crystal, symmetry, system, functional, remark, result
Ti4Ir2Co intermetallic, R-3m, "(10-11) facet, thickness t = 10.9 Å", HISS, "doubtful: the run may have ended in a false, metastable or unconverged electronic or spin state", average DOS within approximately ±0.2 eV of the Fermi level 0.343 states/eV per atom; spin polarization near the Fermi level 7.81 %; highest spin magnetic moment among all atomic sites 1.869 Bohr magnetons
Hf4IrAu intermetallic, P4/mmm, -, r2SCAN+D3(BJ), -, average DOS within approximately ±0.2 eV of the Fermi level 0.492 states/eV per atom
TiNbVIr intermetallic, F-43m, "(110) facet, thickness t = 8.7 Å", r²SCAN, -, average DOS within approximately ±0.2 eV of the Fermi level 0.945 states/eV per atom
VCoNi2Si5, Imm2, -, r2SCAN+rVV10, -, average DOS within approximately ±0.2 eV of the Fermi level 0.315 states/eV per atom
Ca2Pt2Cd intermetallic, -, "(010) surface slab, ~9 Å thick, outermost Pt replaced by Au", PBEsol, doubtful, average DOS within approximately ±0.2 eV of the Fermi level 0.505 states/eV per atom
MgNi2Al intermetallic, Fm-3m, "(110) facet, thickness t = 8.3 Å", r²SCAN, -, average DOS within approximately ±0.2 eV of the Fermi level 0.460 states/eV per atom
Nb3Ti3GeSi2, -, "(10-10) surface slab, ≈12-Å-thick layer with the outermost Si substituted by Pb, indices in the ordered crystal's lattice basis", optB88-vdW, -, average DOS within approximately ±0.2 eV of the Fermi level 0.819 states/eV per atom
LaAg2SnGe, I4mm, "(100) surface, 8.8 Å film", PBEsol, -, average DOS within approximately ±0.2 eV of the Fermi level 0.529 states/eV per atom
HfAs, Cmcm, "(110) surface, 10.0 Å film", MS0, -, average DOS within approximately ±0.2 eV of the Fermi level 0.493 states/eV per atom
Ti5RhPd4 intermetallic, P4/mmm, -, r2SCAN-L, -, average DOS within approximately ±0.2 eV of the Fermi level 1.274 states/eV per atom
La2Pd6Sn intermetallic, P-3m1, -, mBEEF, -, average DOS within approximately ±0.2 eV of the Fermi level 0.506 states/eV per atom
ScLa2Te2S2, I4/mmm, "(100) facet, thickness t = 11.9 Å", PBEsol, doubtful, average DOS within approximately ±0.2 eV of the Fermi level 0.464 states/eV per atom
Mg2Ru2Sn, -, "(100) film, about 10 Å thick (on the ordered crystal's own axes)", r²SCAN, "doubtful: the cells may be in different spin or electronic states, so their differences needn't come from the stated change", average DOS within approximately ±0.2 eV of the Fermi level 0.838 states/eV per atom
Ni3AsS, -, "(010) surface slab, ≈13-Å-thick layer with the outermost S substituted by O, indices in the ordered crystal's lattice basis", r²SCAN, -, average DOS within approximately ±0.2 eV of the Fermi level 0.799 states/eV per atom
Nb5W4Al intermetallic, P4/mmm, "(101) facet, thickness t = 12.7 Å", PBEsol, -, average DOS within approximately ±0.2 eV of the Fermi level 0.830 states/eV per atom
CuIn, P6/mmm, "(10-10) surface, 10.7 Å film", WC, doubtful, average DOS within approximately ±0.2 eV of the Fermi level 0.424 states/eV per atom
La8Al2Ge (lanthanum aluminum germanide), C2/m, "(100) facet, thickness t = 8.8 Å", r²SCAN, -, average DOS within approximately ±0.2 eV of the Fermi level 1.091 states/eV per atom
TiCoNi2Al2 intermetallic, Cmmm, "(010) facet, thickness t = 12.4 Å", vdW-DF2, -, average DOS within approximately ±0.2 eV of the Fermi level 0.489 states/eV per atom
Ca3Mg2In3 intermetallic, Immm, "(010) facet, thickness t = 12.3 Å", r2SCAN+D3(BJ)-ATM, -, average DOS within approximately ±0.2 eV of the Fermi level 0.576 states/eV per atom
MgFeRhPt intermetallic, F-43m, -, HISS, -, average DOS within approximately ±0.2 eV of the Fermi level 0.136 states/eV per atom; spin polarization near the Fermi level 96.26 %; highest spin magnetic moment among all atomic sites 3.815 Bohr magnetons
SrMg4Ga2 intermetallic, Cmmm, "(100) facet, thickness t = 9.0 Å", r2SCAN+SOC, doubtful, average DOS within approximately ±0.2 eV of the Fermi level 0.443 states/eV per atom
NiCu2AsS4, I-42m, "(100) facet, thickness t = 5.2 Å", PBEsol, -, average DOS within approximately ±0.2 eV of the Fermi level 0.396 states/eV per atom
SrPdNiGa5 intermetallic, Imm2, "(010) facet, thickness t = 7.1 Å", PBEsol, -, average DOS within approximately ±0.2 eV of the Fermi level 0.568 states/eV per atom
InSnSb (indium tin antimonide), P63mc, -, r²SCAN, -, average DOS within approximately ±0.2 eV of the Fermi level 0.381 states/eV per atom
Pt8Al, -, "(100) film, about 8 Å thick ({110} on the underlying cubic axes)", v2-sregTM, -, average DOS within approximately ±0.2 eV of the Fermi level 1.172 states/eV per atom
TaCo4Ga3 intermetallic, I4/mmm, "(100) facet, thickness t = 8.2 Å", HISS, -, average DOS within approximately ±0.2 eV of the Fermi level 0.226 states/eV per atom; spin polarization near the Fermi level 15.76 %; highest spin magnetic moment among all atomic sites 1.788 Bohr magnetons
In6GaBi2 intermetallic, -, "(001) surface slab, ≈8-Å-thick layer with the outermost In substituted by Hg, indices in the ordered crystal's lattice basis", N12-SX, doubtful, average DOS within approximately ±0.2 eV of the Fermi level 0.313 states/eV per atom
Ru7Co intermetallic, P-6m2, "(11-20) facet, thickness t = 6.7 Å", LDA, -, average DOS within approximately ±0.2 eV of the Fermi level 1.450 states/eV per atom; spin polarization near the Fermi level -6.17 %; highest spin magnetic moment among all atomic sites 1.429 Bohr magnetons
NbIrB3, Cmcm, "(001) surface, 6.3 Å film", r²SCAN, -, average DOS within approximately ±0.2 eV of the Fermi level 0.393 states/eV per atom
Mg3Y3Pt2Al, P-62m, -, r2SCAN+SOC, -, average DOS within approximately ±0.2 eV of the Fermi level 0.636 states/eV per atom
La3AuAg3 intermetallic, Imm2, -, HSE03, -, average DOS within approximately ±0.2 eV of the Fermi level 0.755 states/eV per atom
Ta4Nb3 intermetallic, R-3m, "(0001) facet, thickness t = 6.6 Å", v2-sregTM, -, average DOS within approximately ±0.2 eV of the Fermi level 1.070 states/eV per atom